| crystal | symmetry | case | functional | remark | result |
|---|---|---|---|---|---|
| aqueous cleavage of the Si-O bond of Si(OH)-O at a corner of the prism Si6O9, on the edge between its two triangles, whose other corners bear H (a cluster model of SiO2) by acid hydrolysis with H3O⁺ | - | associative pathway, 3 additional explicit waters, etchant concentration 1 mol/L | ωB97M-V/C-PCM//B3LYP-D4 | this method missed its lab check; probably too high, as the hydronium must stay beside the bond | ΔGRC relative to isolated reactants (T = 25 °C) 38.5 kJ mol⁻¹; ΔG_TS1 relative to the sum of the isolated reactants (Si–O bond making, T = 25 °C) 90.1 kJ mol⁻¹; Gibbs free energy at 25 °C of adduct intermediate Int1 referenced to the infinitely separated reactants 89.2 kJ mol⁻¹; G(TS2) − G(separated reactants) for H transfer at 25 °C 98.9 kJ mol⁻¹; second-intermediate free energy referenced to the free reactants (adduct, 25 °C) 95.8 kJ mol⁻¹; ΔG of the product complex vs. separated reactants (25 °C) 54.1 kJ mol⁻¹ |
| H-terminated Si(100)-(2×1), one H per surface dimer atom | - | tricarbonyl(trimethylenemethane)ruthenium adsorbed on a full inhibitor layer of butylphosphonic acid (bound by BuPO3H2 + H* → PC4H10O3* + H2; 5.1 per nm²), simulation cell cross-section 1.18 nm² | transition-state theory on optB88-vdW//r2SCAN+rVV10 | not checked against measurements; with estimated vibrations | log10 of the rate coefficient for molecular desorption in s⁻¹ at 150 °C 10.3; log10 of the rate coefficient for molecular desorption in s⁻¹ at 250 °C 11.7; log10 of the rate coefficient for molecular desorption in s⁻¹ at 350 °C 12.6 |
| gas-phase electron-impact dissociative ionization AuCl(N2) + e⁻ → Au(N2)⁺ (rearranged) + Cl + 2e⁻ | - | - | r2SCAN-D4//ωB97X-D3(BJ) | not checked against measurements | thermochemical threshold at 0 K 12.72 eV |
| aqueous [As(C4H4O6)(OH)] | - | trigonal pyramidal, singlet, ligand bound by 1 alcohol O and 1 carboxyl O, protonated at alcohol O and carboxyl O; ligand, in any protonation state: L-tartrate | B3LYP-D4/C-PCM with no outer waters | - | O–H bond length of the H with the most positive partial charge 0.977 Å; zero-point energy 281.6 kJ mol⁻¹; coordination number of arsenic 3 |
| TiCl4(g) + 4 SiH2Cl2(g) → TiSi2(s) + 2 SiCl2(g) + 8 HCl(g) | - | - | ωB97M-V with measured sublimation enthalpies and rev-vdW-DF2's formation energy of the solid | this method missed its lab check | 298 K reaction enthalpy 7.78 eV |
| Ba-alloyed SrTiO3 perovskite with 1 Ba on the Sr sublattice per 4 formula units | - | (001) film clamped to the lattice of SrRuO3, space group Pm, pseudocubic axes a ≤ b, single domain at 0 K and fixed strain | DFT (PBEsol) | the same calculation in r2SCAN+rVV10 missed its lab check; for one orientation of the dopants; the cell is polar, so this may be a frozen ferroelectric's response; omits the quantum motion that keeps real SrTiO3 non-polar | smallest principal static dielectric constant εs,min 73.0; second-largest eigenvalue of the total (electronic + ionic) dielectric tensor 690; ε_static (largest eigenvalue) 960 |
| MoO2Cl2 adsorbed on Ru(0001), with a quarter layer of O in hcp hollows (2×2) | - | coverage 0.99 per nm², reacted: split into MoO2Cl (on O and Ru) and Cl (on Ru), 1 Mo-Cl bond opened | vdW-DF2 | not checked against measurements; the product may have another structure in this method; other products may be lower | adsorption energy with surface reaction, referenced to the gas-phase molecule (exothermic negative) -1.84 eV |
| the gas-phase dissociative ionization e⁻ + BCl(OMe) → BCl + OCH3⁺ (rearranged) + 2 e⁻ | - | - | r2SCAN-D4//ωB97X-D3(BJ) | not checked against measurements | thermochemical threshold at 0 K 11.76 eV |
| monoclinic hafnium oxide | No. 14 | substitutional Ni on the Hf site, charge 0, spin 1, about C1 symmetry, nucleus: O with 1 Ni at 1.86 Å and 2 Hf at 2.05 to 2.12 Å, 1.86 Å from the atom with the most spin | DD-PBE0 on HSE06 geometries | the ground state is unsure | isotropic ¹⁷O hyperfine constant A_iso -3.95 MHz; anisotropic ¹⁷O hyperfine coupling constant b (A∥ = a + 2b) 2.73 MHz; ¹⁷O CQ -5.97 MHz; net unpaired spin inside the atomic Voronoi polyhedron -0.025 electrons |
| AlN (aluminum nitride) | No. 186 | wurtzite phase, under uniaxial tensile stress in the [2-1-13] direction | DFT (r2SCAN) | - | transverse strain ε⊥ orthogonal to [01-10] and the load under an applied tensile strain of 26.2% -12.9 % |
| bare Rh(111) | - | surface Rh atom (bonded to 9 Rh, and to C of the adsorbate; 0.1 Å above the adsorbate-free surface's top heavy atom) beside intact adsorbed CF3COOH, coverage 1.01 per nm² | r2SCAN+rVV10 | - | shortest Rh–Rh bond 2.68 Å; maximum Rh–Rh bond length 2.73 Å; Rh–C(ads) bond length 2.06 Å |
| isolated Na atom on substrate-free 1T-HfS2 single layer with a cross-layer S vacancy pair on nearest-neighbour top and bottom sites | - | at its adsorption site | r2SCAN+rVV10 | this method missed its lab check | normal distance to the central plane of the 2D layer 2.93 Å |
| α-cristobalite SiO2(101) with 4.9 single silanols per nm² | - | reaction O-MoCl4* + H2S → O-MoCl3(SH)* + HCl (co-reactant's ligand exchange; following O-H* + MoCl5 → O-MoCl4* + HCl; the grafted Mo is bonded to one O of the surface), 1.63 nm² cell | transition-state theory on RPBE//r2SCAN+rVV10 | r2SCAN+rVV10 missed its lab check on barriers; the products lie above the transition state | log10 of the gas-surface reaction rate in s⁻¹ per free site at a reactant gas pressure of 1 Torr and 100 °C -7.1; log10 of the gas-surface reaction rate in s⁻¹ per free site at a reactant gas pressure of 1 Torr and 200 °C -5.3; log10 of the gas-surface reaction rate in s⁻¹ per free site at a reactant gas pressure of 1 Torr and 300 °C -4.1; log10 of the gas-surface reaction rate in s⁻¹ per free site at a reactant gas pressure of 1 Torr and 400 °C -3.2 |
| w-ZnO:Mg with Mg at 50% of cation sites | - | (0001) film, εxx = εyy = +2%, single SQS cell (Zn24Mg24O48) | DFT (PBEsol) | not checked against measurements | a lattice parameter 3.320 Å; c 5.022 Å |
| gaseous SeHF⁺ | - | doublet, cation of: fluorohydridoselenium | ωB97X-D3(BJ) | - | R_Se–H 1.487 Å; R_Se–F 1.673 Å; F–Se–H angle 95 degrees |
| CHNH2* → NH2* + CH* on Si-terminated Mo3Si(110) | - | - | harmonic transition-state theory on rev-vdW-DF2 | this method missed its lab check on barriers | log10 k_fwd (s⁻¹) at 200 °C 4.0; log10 k_fwd (s⁻¹) at 300 °C 5.8; log10 k_fwd (s⁻¹) at 400 °C 7.0; log10 of the reverse rate constant in s⁻¹ at 300 °C, per site at unit coverages 1.0 |
| amorphous In-Ga-Zn oxide (In:Ga:Zn = 1:1:4) | - | O atom (bonded to 2 In and 1 Zn at 1.94 to 2.13 Å), defect-free, quenched sample 4 | r2SCAN with semicore states | such values missed their lab check; a learned potential made the glass | C_Q (e²qQ/h) of ¹⁷O 4.56 MHz |
| the gas-phase ion-pair formation e⁻ + Al(acac)2 → Al(acac)⁺ + acac⁻ + e⁻ | - | acac: acetylacetonato | ωB97M-V//ωB97X-D3(BJ) | not checked against measurements | thermochemical threshold at 0 K 8.79 eV |
| Ni/Si-terminated NiSi(111) with adsorbed CCN | - | - | r2SCAN+rVV10//rev-vdW-DF2 | the same calculation in rev-vdW-DF2 missed its lab check | E_f [CH4(g)/NH3(g)/H2(g) reference] 3.62 eV |
| gas-phase reaction InH3(NH2Me) → InH3 + MeNH2 | - | - | PBE0-D3(BJ) | - | In-N bond length to the leaving ligand in the reactant 2.373 Å; total Mayer-Wiberg bond order to the leaving ligand 0.37; k_rel (relaxed force constant) of the bond undergoing dissociation 71 N/m; sum of Bader atomic charges over the leaving ligand in the reactant 0.11 e; ΔE_elec for dissociation into unrelaxed fragments 100 kJ mol⁻¹ |
| gas-phase ion-pair formation e⁻ + SiH3(StBu) → SiH3⁻ + StBu⁺ (rearranged) + e⁻ | - | - | r2SCAN-D4//ωB97X-D3(BJ) | not checked against measurements | thermochemical threshold at 0 K 8.39 eV |
| the gas-phase dissociative electron attachment e⁻ + IrBr(CO) → Ir(CO)⁻ + Br | - | - | PBE0-D3(BJ)//ωB97X-D3(BJ) | not checked against measurements | thermochemical threshold at 0 K 1.80 eV |
| InGaZnO4 (IGZO) | No. 10 | substitutional N on the O site adjacent to substitutional Sn on the In site, Ga and Zn ordered in rows, charge 0, on the O site with 1 Ga at 1.94 Å and 3 In at 2.21 to 2.23 Å and the In site with 6 O at 2.17 to 2.23 Å, atom: N with 1 Ga at 1.92 Å, 1 Sn at 2.09 Å and 2 In at 2.17 to 2.18 Å, part of the defect | r2SCAN ΔSCF | such values missed their lab check | N 1s BE shift referenced to the nitrogen-on-oxygen defect with charge -1 0.51 eV; initial-state term of ΔEB(N 1s) (reference: N on the O site, defect charge -1) 0.69 eV; core-hole screening contribution to the N 1s binding-energy shift with respect to substitutional N_O with charge -1 -0.18 eV |
| amorphous WO3 with 4.1 OH per nm² (a model of tungsten's native oxide) | - | MoO2Br2 adsorbed, 1.46 nm² cell | r2SCAN+rVV10 | one patch of a glass that a learned potential made | d(O_ads–H_surf), shortest 1.87 Å; Q_Bader(adsorbate) 0.04 e |
| the Ru vacancy on Al/Ru-terminated Os2Al3-type Ru2Al3(110) | - | ideal cut | r2SCAN + transition-state theory with r2SCAN vibrations | this method missed its lab check on pure metals' adatoms; uses lower magnetic states in which it wasn't relaxed; this ideal face wouldn't be stable in equilibrium | lg D_defect (D in cm²/s, 300 °C, along [-110]) -18.4; log10 of the surface diffusion coefficient for mass transport times layer thickness, δD_s in cm³/s, at 100 °C along [-110] for the stoichiometric crystal -41.9; log10 of the surface diffusion coefficient for mass transport times layer thickness, δD_s in cm³/s, at 300 °C along [-110] for the stoichiometric crystal -30.9; log10 of the surface diffusion coefficient for mass transport times layer thickness, δD_s in cm³/s, at 400 °C along [-110] for the stoichiometric crystal -27.8 |
| an O vacancy near the interface of amorphous ZrO2 on amorphous Al2O3 | - | 1.1 Å into the amorphous Al2O3 from interface 2, at a site bonded to 2 Al + 1 Zr | HISS | one site in one model; a lower structure may be missing; the same calculation in HSE06 missed its lab check | effective U for charge state +1 -0.50 eV |
| gaseous Fe(CO)4 | - | name: tetracarbonyliron | PBE0-D3(BJ)//ωB97X-D3(BJ) | not checked against measurements | anion vertical electron detachment energy (VEDE) 2.84 eV |
| OH-terminated α-Al2O3(0001) with a bridging OH density of 15.3 nm⁻² | - | ordered monolayer of the silanetriol C10H7F17O3Si (O-H* + R-Si(OH)3 → O-Si(OH)2R* + H2O, R = 1H,1H,2H,2H-perfluorodecyl), 1-molecule cell, 2.56 molecules/nm² | BEEF-vdW on rev-vdW-DF2 geometries | not checked against measurements; the silanes aren't cross-linked | monolayer formation energy per molecule from the uncoated substrate and the vapor (negative values favorable) -0.70 eV |
| ZnCl* → Zn* + Cl* on Co(0001) | - | - | RPBE//rev-vdW-DF2 | no saddle was found on the path | maximum energy along the proposed reaction path, relative to the adsorbed reactant 0.50 eV |
| (10-14)-oriented MgCl2 surface | - | reaction Mg(TMEDA)* + 2 Cl* → Mg vacancy + MgCl2(TMEDA)(g) (TMEDA = tetramethylethylenediamine) at a top Mg atom (originally bonded to 5 Cl), 1.56 nm^2 surface supercell | HSE06-D3(BJ)//r2SCAN+rVV10 | not checked against measurements | ΔE_des of the etch product 2.73 eV |
| fluorine–strontium neutral-atom pair in isolation | - | lowest-energy state found, μ > 0 for Sr(δ+) polarity | scalar-relativistic r2SCAN | - | μ at 0.45 Å separation 3.03 D; μ at 0.5 Å separation 3.10 D; μ at 0.6 Å separation 2.67 D; μ at 0.7 Å separation 1.34 D; μ at 0.8 Å separation -2.09 D; μ at 0.9 Å separation -2.56 D |
| amorphous oxide with a metal composition of In:Ga:Zn = 1:2:1 | - | O atom (bonded to 2 Ga and 1 Zn; 3.22 Å from the defect) at an O vacancy (charge 0; the missing O was bonded to 1 Ga and 3 Zn; nearest metals Zn at 1.5 Å, Zn at 1.6 Å, Zn at 1.6 Å, Ga at 2.7 Å and In at 3.5 Å) | DFT (r2SCAN) | not checked against measurements; a learned potential made the glass; with the core hole its sign may differ | initial-state ΔBE(O 1s) vs. the O mean in the defect-free film -0.22 eV; initial-state contribution to the O 1s binding energy shift, referenced to the same atom with no defect present -0.22 eV |